Computed values

polar orthorhombic (Pca21) Hf0.5Zr0.5O2 with Y on 6.25% of the cation sites and compensating vacancies on 1.56% of the O sites (stress-free, one quasi-random Hf15Zr15Y2O63 cell, lowest unconstrained path found for polarization reversal in 32 formula units) was studied in LDA (remark: not checked against measurements), where its switching barrier equals 33.9 meV per formula unit.
Within PBEsol, a two-dimensional SnTe monolayer with the SnS-type lattice (at -2% strain along the armchair axis with the other axis held, in a form with no polar shift, on the polar form's lattice) (remark: not checked against measurements; it has no polar well) is found to have an energy relative to the polar form of 0.00 meV per 4-atom cell.
Within HSE06, interstitial C in alpha-quartz SiO2 (P3221) (remark: a lower state may be missing; this method missed its lab check) is found to have a lowest stable charge of -2 e.
Within PBE0-D3(BJ)//ωB97X-D3(BJ), the gas-phase oxidative addition Ir(acac)(cod) + NH3 → IrH(acac)(NH2)(cod) (acac: acetylacetonate, cod: 1,5-cyclooctadiene) (remark: the same calculation in ωB97M-V missed its lab check on activation energies) is found to have an activation enthalpy at 298 K (from separated reactants, singlet path) of 132.4 kJ/mol.
Within HISS, interstitial hydrogen in amorphous indium gallium oxide (In:Ga = 1:1) (180-atom sample no. 6, Fermi level at the conduction band minimum, against ½H2) (remark: a learned potential made the glass; the activation energy is too high, to judge by measurements) is found to have a lowest formation energy plus long-range migration barrier (charge +1) of 0.79 eV.
Within rev-vdW-DF2, the reaction HN(CH3)2* → N(CH3)2* + H* on Al/Co-terminated CoAl(110) (remark: not checked against measurements) is found to have a reaction energy (each species adsorbed separately) of -0.33 eV.
one excess Ba atom in hydrogenated a-SiCN at 39 at.% H (charge 0, mean over cells) was studied in r2SCAN (remark: the glass is a bond-switching model), where its Bader charge of Ba (at the transition state of migration) equals 1.52 e, its net spin moment (at the transition state of migration) equals 0 μB, its distance from Ba to its nearest atom (at the transition state of migration) equals 2.29 Å and its strain energy of the glass (at the transition state of migration) equals 5.35 eV.
The reaction N-H* + Hf(OtBu)4 → N-Hf(OtBu)3* + tBuOH (Hf(OtBu)4 = tetrakis(tert-butoxo)hafnium) at a full inhibitor layer of butanal (bound by butanal → C4H8O*; 0.9 per nm²) on amorphous Si3N4 with surface densities of 4.3 NH2 and 4.3 NH per nm² (1.16 nm² cell) was studied in HSE06-D3(BJ)//r²SCAN+rVV10 (remark: not checked against measurements; an unconfirmed saddle; crowded by its periodic images; its edge-sharing tetrahedra may be unusually reactive; one patch of a glass that a learned potential made; the slab has a lower form), where its activation barrier (from the adsorbed state) equals 0.71 eV.
Within PBE0-D3(BJ), the gas-phase reaction Cr(CO)5(NH3) → Cr(CO)4(NH3) + CO (remark: this method missed its lab check) is found to have a bond dissociation enthalpy at 298 K of 161.3 kJ/mol and a reaction entropy at 298 K and 1 bar of 175 J/(mol K).
gaseous TiCl (name: titanium monochloride) was studied in r²SCAN-D4//ωB97X-D3(BJ) (remark: not checked against measurements), where its adiabatic ionization energy equals 7.18 eV, its vertical electron affinity equals 0.86 eV, its adiabatic electron affinity equals 0.88 eV and its anion vertical detachment energy equals 0.96 eV.
A C atom (in C2H6N; bonded to 3 H and N; one of 4 alike) of reacted Sn(NMe2)4 (split into C4H12Cl2N2Sn (with Cl2 from the slab, with no bond to the surface) and 2 × C2H6N (on Si)) on Cl/Si(100)-(2×1) (1 ML, one Cl per dimer atom) (coverage 0.85 per nm²) was studied in HSE06 ΔSCF on r²SCAN+rVV10 geometries (remark: its lab check passed, but had no case like this; other products may be lower), where its core-level C 1s binding energy (from the vacuum level of the adsorbate-free surface, calibrated to one measured line) equals 290.34 eV.
the reaction Ti(N(CH3)2)CpN* → TiCpN* + N(CH3)2* on N/Ti-terminated TiN(100) was studied in harmonic transition-state theory on optB88-vdW//rev-vdW-DF2 (remark: the same calculation in rev-vdW-DF2 missed its lab check on barriers), where its log10 of the forward rate constant in s⁻¹ (200 °C) equals -4.5, its log10 of the forward rate constant in s⁻¹ (300 °C) equals -1.4, its log10 of the forward rate constant in s⁻¹ (400 °C) equals 0.8 and its log10 of the backward rate constant in s⁻¹ (300 °C, per site at unit coverages) equals 8.3.
wurtzite Al0.67Sc0.33N containing 16.7 at.% boron relative to total cations ((0001) film at +1% biaxial strain, one quasi-random Al24Sc16B8N48 cell) was studied in r²SCAN+rVV10 (remark: not checked against measurements), where its lattice constant a equals 3.250 Å and its lattice constant c equals 4.812 Å.
Within r2SCAN, Zn-site Li neighboring Ga-site Sn in InGaZnO4 (No. 10) (Ga and Zn ordered in rows, charge 0, atom: Sn with 5 O at 1.97 to 2.08 Å, part of the defect) is found to have a Bader charge of Sn (ground state) of 2.45 e.
the aqueous conversion of [Ce(H3SiO4)(OH)(H2O)6]⁺ (square antiprismatic, doublet, ligand bound by 1 O, protonated at O ×3) to [Ce(H3SiO4)(OH)(H2O)4]⁺ (octahedral, doublet, ligand bound by 1 O, protonated at O ×3) (balanced by liquid water; ligand, in any protonation state: silicate) was studied in LC-ωPBE-D3(BJ)/SMD//B3LYP-D4 with no outer waters (remark: not checked against measurements), where its standard Gibbs energy change at 25 °C equals -0.1 kJ/mol.
Within ωB97X-D3(BJ), the reactant complex of the gas-phase reaction Ru(C2H5)Cp(CO)2 + Si(OH)(CH3)(OSiH3)2 → Ru(OSi(CH3)(OSiH3)2)Cp(CO)2 + C2H6 (singlet; second reactant: a molecular model of a silanol beside a methyl; surface modeled: a low-k organosilicate) is found to have an entropy at 298 K and 1 bar relative to the separated reactants of -197.2 J/(mol K) and a total Hirshfeld charge on the first reactant's atoms of 0.09 e.
Within HSE06 on r²SCAN geometries, a Zn atom (bonded to 4 O at 1.86 to 2.06 Å) in amorphous Ga-Zn oxide (Ga:Zn = 1:5) (defect-free, quenched sample 2) (remark: such values missed their lab check; a learned potential made the glass) is found to have a quadrupole coupling C_Q of ⁶⁷Zn of 27.4 MHz.
the bcc W(110)–bcc Mo(110)–bcc W(110) double-interface system with 4 Mo planes (listed from the bottom up, strained by up to 0.4%, close-packed rows parallel) was studied in r2SCAN (remark: an idealized interface), where its interlayer spacing (between the lower W and the Mo) equals 2.23 Å and its shortest W-Mo distance (between the lower W and the Mo) equals 2.74 Å.
The reaction Si2H6(g) → SiH3* + SiH3* (dissociative adsorption; SiH3 goes to the C atom and SiH3 to the Si atom) at an atom of a step's edge and a top atom bonded to it (bare Si and bare C) on bilayer-stepped 4H-SiC(000-1), otherwise H-saturated (2.62 nm² cell) was studied in ωB97M-V//r²SCAN+rVV10 (remark: r2SCAN+rVV10 missed its lab check on barriers), where its activation barrier (from the adsorbed state) equals 0.02 eV, its transition-state energy (relative to the separated reactants) equals -0.63 eV and its overall barrier (largest rise from any state to a later one) equals 0.02 eV.
the gas-phase reaction Zr(NMe2)3(NEtMe) → Zr(NMe2)2(NEtMe) + NMe2 was studied in PBE0-D3(BJ), where its Zr-N distance to the leaving ligand in the reactant equals 2.057 Å, its total Wiberg-Mayer bond order to the leaving ligand equals 0.92, its relaxed force constant of the bond that breaks equals 261 N/m, its Bader charge on the leaving ligand in the reactant equals -0.60 e and its electronic dissociation energy to unrelaxed fragments equals 388 kJ/mol.
the (110) 180° domain wall in tetragonal KNbO3 (at -1% biaxial strain across the polar axis) was studied in r2SCAN (remark: not checked against measurements), where its wall energy equals 22.3 mJ/m² and its change in polarization across the wall equals 99.1 μC/cm².
Within rev-vdW-DF2//r²SCAN+rVV10, the reaction ZrI* + F* + HI(g) → ZrI2* + HF(g) at a top Zr atom (originally bonded to already come out onto the surface, 6.4 Å from its site, and has 6 F) on fluorine-terminated m-ZrO2(-111) with a F surface density of 18.0 nm⁻² (in a rebuilt form of the surface, 1.33 nm² cell) (remark: not checked against measurements; a state may be metastable; the surface has many rebuilt forms, and lower ones may exist; the surface is metastable, as it has a lower form) is found to have a reaction energy of the ligand's uptake of 0.40 eV.
Within HSE06-D3(BJ)//r²SCAN+rVV10, the reaction [C5H7O2]* + HfCl4 → Cl* + [C5H7O2]HfCl3* at a full inhibitor layer of acetylacetone (enol) (bound by Hacac + OH* → C5H7O2* + H2O; 2.0 per nm²) on amorphous TiO2 with 4.1 OH per nm² (1.46 nm² cell) (remark: not checked against measurements; one patch of a glass that a learned potential made) is found to have a reaction energy (from the separated reactants to the adsorbed products) of -1.32 eV.
the gas-phase reaction SiEt(NMe2)3 → SiH(NMe2)3 + C2H4 was studied in r²SCAN-D4//PBE0-D3(BJ) (remark: not checked against measurements), where its activation enthalpy at 298 K (one step) equals 340.7 kJ/mol.
Within PBE0-D3(BJ)/SMD//B3LYP-D4, water-induced Si–O bond rupture facilitated by aqueous H2SO4 in the organosilicate low-k model compound Si(CH3)3-OSiH3 (3 further explicit waters, etchant at 1 mol/L, its parts already together, associative path) (remark: this method missed its lab check) is found to have a Gibbs energy of the reactant complex relative to the separated reactants (25 °C) of 23.9 kJ/mol, a Gibbs energy of the first transition state relative to the separated reactants (Si-O forms and H transfer, 25 °C) of 95.3 kJ/mol, a Gibbs energy of the intermediate relative to the separated reactants (adduct, 25 °C) of 89.9 kJ/mol, a Gibbs energy of the second transition state relative to the separated reactants (Si-O breaks and H transfer, 25 °C) of 90.9 kJ/mol and a Gibbs energy of the product complex relative to the separated reactants (25 °C) of 30.2 kJ/mol.
Within transition-state theory with Eckart tunneling on ωB97M-V//ωB97X-D3(BJ), the gas-phase reaction Mo(MeCp)(CO)2(NO) + SiH(NH2)3 → MoH(CO)2(NO) + Si(NH2)3(cyclo[C(CH3)CHCHCHCH]) (second reactant: a molecular model of a hydride on nitride; surface modeled: silicon nitride) (remark: not checked against measurements; in ωB97M-V at 300 °C it's limited by the products' separation, so only an upper bound; another of the model's groups binds in the highest saddle, which may lie too low) is found to have a log10 of the rate constant in cm³ molecule⁻¹ s⁻¹ (100 °C, high-pressure limit) of -50.6, a log10 of the rate constant in cm³ molecule⁻¹ s⁻¹ (200 °C, high-pressure limit) of -41.5, a log10 of the rate constant in cm³ molecule⁻¹ s⁻¹ (300 °C, high-pressure limit) of -35.6 and a log10 of the rate constant in cm³ molecule⁻¹ s⁻¹ (400 °C, high-pressure limit) of -31.4.
Within rev-vdW-DF2, the sublimation 1/2 Au2(C10H17N2)2(s) → AuC10H17N2(g) (C10H17N2 has SMILES CC1(C)CC2CC(C)(C)[N-]C2=N1) (molecular crystal, space group Pbca, 4 formula units per primitive cell) (remark: this method missed its lab check on differences between like compounds; this functional's sublimation energies depend on the pseudopotentials) is found to have a static sublimation energy (no vibrations) of 349.6 kJ/mol and a sublimation enthalpy at 298 K (estimated as the static energy minus 2RT) of 344.7 kJ/mol.
Within optB88-vdW//rev-vdW-DF2, the reaction Mo(PhEt)2* → Mo(PhEt)* + PhEt* on Mo(321) (PhEt: ethylbenzene) (remark: the same calculation in rev-vdW-DF2 missed its lab check; the barrier may be too low, as DFT didn't follow the whole path) is found to have an activation barrier from the adsorbed reactant of 0.26 eV and an energy of the transition state relative to the gas-phase reactant of -5.27 eV.
Within r²SCAN on r²SCAN+rVV10 geometries, a C atom (bonded to 3 H and N; one of 6 alike) of gaseous tris(dimethylamido)antimony (Sb(NMe2)3) (isolated molecule) is found to have a Bader charge of C (ground state) of 0.32 e, a Bader charge of C (with the core hole, counting its charge) of -0.77 e and a range of the initial-state C 1s shifts over the like atoms (highest less lowest) of 0.17 eV.
Within HSE06 + a hydrogenic model with r²SCAN's band mass, N-site Cl in wurtzite InN (remark: an unsure finite-size correction; this method missed its lab check) is found to have a transition level above valence band (+2/+1) of 0.66 eV, a transition level below conduction band (+2/+1) of 0.02 eV, a transition level above valence band (+1/0) of 0.68 eV and a transition level below conduction band (+1/0) of 0.00 eV.
BuNH2 adsorbed on Ru(0001), with a full layer of H in fcc hollows (coverage 0.99 per nm², intact) was studied in r²SCAN+rVV10 (remark: not checked against measurements), where its adsorption energy (negative if bound) equals -0.77 eV.
Within r²SCAN with a full core hole, an O atom (neighbours In at 2.08 Å (which has 6 O), In at 2.08 Å (5 O), In at 2.21 Å (6 O)) in amorphous InGaZnO_x (In/Ga/Zn molar ratio 3/1/2) (defect-free, quenched sample 3, rearranged to a lower form, 1 eV broadening, energy scale calibrated to ZnO's measured peak) (remark: such values missed their lab check; a learned potential made the glass) is found to have an onset of the O K-edge absorption (where the cross-section reaches 0.25 Mb) of 531.02 eV, a centroid of the O K-edge absorption (over 528 to 548 eV) of 538.25 eV, a peak energy of the O K-edge absorption (1st of 3 peaks) of 532.9 eV, a peak energy of the O K-edge absorption (2nd of 3 peaks) of 535.3 eV and a peak energy of the O K-edge absorption (3rd of 3 peaks) of 538.4 eV.